CoCuSn2 in P-6m2, (11-20) surface, 6.0 Å film by HSE06 hybrid DFT → mean density of states in a window of roughly ±0.2 eV centred on E_F 0.420 states/eV per atom, spin polarization around the Fermi energy 24.73 %, largest local magnetic moment (spin contribution) 1.784 μB
Bi₃Ge₂SbTe₈ in P1, neutral antisite tellurium on the bismuth sublattice (TeBi) (site 1 of 3), 28-atom supercell, referenced to the pure elements by vdW-DF-cx (remark: doubtful: it includes the strain energy of another functional's geometry) → defect formation energy 1.3 eV
TaW₅Mo₆ intermetallic in Immm, (001) slab, film thickness 6.7 Å by HSE06 hybrid DFT (remark: doubtful: it includes the strain energy of another functional's geometry) → specific surface energy 3.6 J m-2
PdAu5In2 in Pbam, neutral Au vacancy (site 2 of 3), 32-atom cell, from the pure elements by PET-OMAD-S (machine-learned potential) → defect formation energy 0.2 eV
K₃Ag₃Sb₂ (potassium silver antimonide) in R3̄m by rev-vdW-DF2 (remark: doubtful) → conduction-band effective mass 0.35 mₑ
Co₃NiP₄ (cobalt nickel phosphide) in Pm, neutral missing phosphorus atom (VP) (next to 5 Co and 1 Ni), 32-atom supercell, referenced to the pure elements by HSE06 hybrid DFT (remark: doubtful: it includes the strain energy of another functional's geometry) → defect formation energy 1.1 eV
Sc₁₀Ga₃Sb₃ (scandium gallium antimonide) in P6̄2m, neutral antimony interstitial (Sbᵢ), 32-atom supercell, referenced to the pure elements by HSE06 hybrid DFT (remark: doubtful: it includes the strain energy of another functional's geometry) → defect formation energy -0.6 eV
GeSb₂Te₄ in Pbam, 2D form, 1 ML by DFT-LDA → VBM depth below vacuum 4.4 eV
SmFeO3 in Pnma by GGA-PBEsol → mean density of states in a window of roughly ±0.4 eV centred on E_F 1.685 states/eV per atom, spin polarization around the Fermi energy 49.85 %, largest local magnetic moment (spin contribution) 5.173 μB
RhPt₂B (rhodium platinum boride) in Pmmn, (100) slab, film thickness 8.3 Å by r2SCAN+SOC (remark: doubtful: the cells may differ in a second way, such as a distortion that only some of them made, so their differences needn't come from the stated change) → work function φ 5.2 eV
Nb₂TiVO₈ (niobium titanium vanadium oxide) in Imm2, sulfur substituting for oxygen (S_O) (site 1 of 4), substituted fraction x = 1/24 by r2SCAN+rVV10 (remark: doubtful: it includes the strain energy of another functional's geometry) → energy of substitution 4.2 eV
BaCu₂Si (barium copper silicide) in Pmmn by HSE06 hybrid DFT → mean density of states in a window of roughly ±0.4 eV centred on E_F 0.261 states/eV per atom
Sc5PdGa4 in P4/mmm, (110) surface, 7.0 Å film by HSE06 hybrid DFT (remark: doubtful: it includes the strain energy of another functional's geometry) → specific surface energy 1.3 J m-2
LiGaSi2O6 in C2/c, Ge substituting for Si, 1 in 8 by HSEsol → calculated widest DOS gap near the Fermi level E_F 6.146 eV, calculated energy separation between the highest filled and lowest empty states 6.146 eV
Cl₂FHKV in Pmmm by GGA-PBEsol → net spin moment 0.3 μB/atom
LaCu₃S₃ (lanthanum copper sulfide) in R3̄, titanium substituting for lanthanum (TiLa), substituted fraction x = 1/4 by WC (remark: doubtful) → calculated widest DOS gap near the Fermi level E_F 0.442 eV
In₅Al₂As₇ (indium aluminum arsenide) in I4̄m2, mercury substituting for indium (HgIn) (site 1 of 3), substituted fraction x = 1/10 by r2SCAN meta-GGA (remark: doubtful) → total magnetic moment per cell 0.333 μB, largest local magnetic moment (spin contribution) 0.063 μB
HfS₃SeZr in C2/m, 2D form, 1 ML by HSE06+D3 → calculated electronic band gap 1.6 eV
Ti₂Pt₃Pd₃ intermetallic in P6₃/mmc, neutral antisite platinum on the palladium sublattice (PtPd), supercell of 48 atoms by HISS → mean density of states in a window of roughly ±0.4 eV centred on E_F 0.178 states/eV per atom
IrCo2 in P-6m2 by r2SCAN meta-GGA (remark: not the ground state; doubtful; without LO-TO splitting) → highest Γ-point phonon frequency 277 cm⁻¹
Si4C in Imm2, neutral Si vacancy (site 5 of 5), 30-atom cell, C-rich by GGA-PBEsol → defect formation energy 2.4 eV
ordered Sc₀.₆Ga₀.₄N in Immm, (010) slab, film thickness 6.7 Å by HISS → CBM depth below vacuum 2.3 eV
BrHNa₂O in P2₁/m, (010) slab, film thickness 5.6 Å by GGA-PBEsol → specific surface energy 0.4 J m-2
C₂N₄Si in Pn3̄m, rhenium substituting for silicon (ReSi), substituted fraction x = 1/8 by DFT-LDA → total magnetic moment per cell 0.999 μB, largest local magnetic moment (spin contribution) 0.504 μB